DFT results

compound	case	method	remark	result
non-crystalline SiO2 with 4.1 F atoms per square nanometre	ligand transfer F* + CCl4 → Cl* + CFCl3, which hands Cl to a top Si atom (originally bonded to 3 O and 1 F), 1.45 nm² cell	RPBE//r²SCAN+rVV10	r2SCAN+rVV10 missed its lab check on barriers; a higher saddle may lie on the way; one patch of a glass that a learned potential made; the saddle covers only part of the step; the saddle may be that of another motion; the surface is metastable, as it has a lower form	activation energy from the adsorbed state 2.41 eV; ETS − E_separated reactants 2.81 eV; reverse barrier height referenced to the adsorbed products 1.02 eV; overall barrier height with desorption, max(Ej − Ei) for state j after state i 2.81 eV
NH2/NH-terminated β-Si3N4(0001) (6.0 NH2/nm², 6.0 NH/nm²)	etch step (*N)2(*NH)SiBr + HF(g) → (*N)2SiBrF···*NH2 (HF adding across the Si-N back bond (to *NH)), 1.50 nm² cell	r²SCAN+rVV10	this method missed its lab check on barriers; a higher saddle may lie on the way	activation energy from the adsorbed state 1.55 eV
(2×1) Ge(100) with I on every dimer atom, one each	etch step (*Ge)2(*GeI)GeI + I(g) → (*Ge)2GeI2 + *GeI• (I• breaking the Ge-Ge dimer bond), 1.28 nm² cell	rev-vdW-DF2//r²SCAN+rVV10	r2SCAN+rVV10 missed its lab check on barriers; a barrierless path may exist; its electronic state is in doubt; semilocal DFT tends to lower or remove radicals' barriers	activation energy from the adsorbed state 0.42 eV; effective barrier, defined as the largest rise from any state to a later state 0.42 eV